Calculated properties

We ran r²SCAN on HSE06 geometries on substitutional Fe on the Si site in 4H-silicon carbide [P6$_{3}$mc, No. 186] (4H polytype, charge 0, spin 2, on the hexagonal site of Si, about Cs symmetry, nucleus: Si with 4 C at 1.87 to 1.89 Å, 3.1 Å from the atom with the most spin, mean of 4 alike) and found that its site spin magnetisation (Voronoi-cell integration) is 0.023 electrons.
We ran r²SCAN on HSE06 geometries on substitutional Ti on the Si site in β-silicon nitride (charge -2, spin 1, about Cs symmetry, nucleus: Si with 4 N at 1.65 to 1.77 Å, 2.82 Å from the atom with the most spin) and found that its site spin magnetisation (Voronoi-cell integration) is 0.027 electrons.
When Au on Si's site next to C on Si's site in diamond cubic Si [Fd-3m] (charge 0, spin 1/2, about Cs symmetry, nucleus: C with 3 Si at 1.93 Å and 1 Au at 2.23 Å, part of the defect, 4.08 Å from the atom with the most spin) is calculated with r²SCAN on HSE06 geometries, the site spin magnetisation (Voronoi-cell integration) is 0.015 electrons.
We ran PBEsol on HSE06 geometries on interstitial N in alpha-quartz SiO2 [P3221] (charge 0, spin 1/2, about C1 symmetry, nucleus: Si with 3 O at 1.60 Å and 1 N at 1.74 Å, 2.56 Å from the atom with the most spin) and found that its site spin magnetisation (Voronoi-cell integration) is 0.011 electrons.
We ran HSE06 hybrid DFT on substitutional Ru on the Hf site in m-hafnium oxide (charge -1, spin 1/2, about C1 symmetry, nucleus: Ru with 6 O at 1.99 to 2.23 Å, part of the defect and with the most spin) and found that its site spin magnetisation (Voronoi-cell integration) is 0.865 electrons, its N$_{s}$↑ − N$_{s}$↓ in the atom's PAW sphere is 0.004 electrons, its PAW-sphere p spin population of the atom is 0.003 electrons, its d-orbital spin population in the atom's PAW sphere is 0.823 electrons and its f-orbital spin population in the atom's PAW sphere is 0.001 electrons.
When the vacancy–C complex ($\mathrm{V_{O}}$–$\mathrm{C_{O}}$) in monoclinic zirconia [P2$_{1}$/c, No. 14] (charge -1, spin 1/2, on the O site with 4 Zr at a mean 2.21 Å and the O site with 3 Zr at a mean 2.09 Å, about C1 symmetry, nucleus: Zr with 6 O at 2.10 to 2.30 Å and 1 C at 2.19 Å, 6.19 Å from the atom with the most spin) is calculated with HSE06 hybrid DFT, the site spin magnetisation (Voronoi-cell integration) is 0.015 electrons, the N$_{s}$↑ − N$_{s}$↓ in the atom's PAW sphere is 0.003 electrons, the PAW-sphere p spin population of the atom is 0.001 electrons and the d-orbital spin population in the atom's PAW sphere is 0.010 electrons.